DFT results

ordered Hf<sub>0.5</sub>Zr<sub>0.5</sub>O<sub>2</sub> [Pc], Sr<sub>Hf</sub>–C<sub>O</sub> center, polar orthorhombic phase, Hf and Zr in alternate (001) planes, charge 0, on the O site with 2 Zr at 2.04 to 2.16 Å and 1 Hf at 2.13 Å, atom: Sr with 7 O at 2.26 to 2.87 Å, part of the defect / PBEsol ΔSCF on r²SCAN geometries (remark: such values missed their lab check, which had only other elements) / Sr 3d XPS chemical shift vs. Sr on the Hf site (q = -2): 0.64 eV